Simulation summary

## near-interfacial (V_O + H) defect in the a-Al2O3/bixbyite In2O3(001) heterostructure, 0.1 Å into the amorphous Al2O3 from interface 1
TASK results
remark: one site in one model; the passivant doesn't stay bonded at the defect; the same calculation in HSE06 missed its lab check
transition level above valence band of bixbyite In2O3 (+3/+1): 1.97 eV